DFT results

We ran EAM (force field) on NiAl7 [Fm-3m] and found that its GH is 37.07 GPa, its VRH-averaged elastic modulus E is 97.88 GPa, its second-order elastic constant C11 is 127.9 GPa, its second-order elastic constant C12 is 72.08 GPa, its second-order elastic constant C44 is 44.81 GPa and its Voigt-Reuss-Hill Poisson ratio ν_VRH is 0.320. We ran PET-MAD-S 1.6 (machine-learned potential) on orthorhombic Al4NPAs2 [Amm2, no. 38] and found that its GH is 49.61 GPa, its VRH-averaged elastic modulus E is 125.0 GPa, its Voigt-Reuss-Hill Poisson ratio ν_VRH is 0.260, its Vickers hardness HV from an empirical formula is 7.491 GPa, its polycrystalline P-wave velocity is 6.737 km s⁻¹ and its polycrystalline transverse sound velocity is 3.837 km s⁻¹.